Calculated properties

At the PBEsol level, Si: silicon with 1 Pd and 2 H added, and 1 Si removed, in charge state −1, structure c19fec shows an energy relative to the starting structure of -1.17 eV.
At the PBEsol level, HfO2: monoclinic HfO2 with 1 O and 4 H added, in charge state +2, structure 9545e7 shows an energy relative to the starting structure of -0.24 eV.